First-principles data

At the r2SCAN-D4/SMD//B3LYP-D4 level, the aqueous cleavage of the Si-N bond of Si(NH2)2F-NHSiH3 (a cluster model of silicon nitride) by water (helped by NH4⁺) (extra explicit waters: 3, etchant: 1 M, mechanism: associative) (remark: this method missed its lab check) shows a Gibbs energy of the sixth intermediate relative to the separated reactants (adduct, 25 °C) of -52.8 kJ/mol, a Gibbs energy of the seventh transition state relative to the separated reactants (Si-N breaks, 25 °C) of -34.8 kJ/mol and a Gibbs energy of the product complex relative to the separated reactants (25 °C) of -74.6 kJ/mol.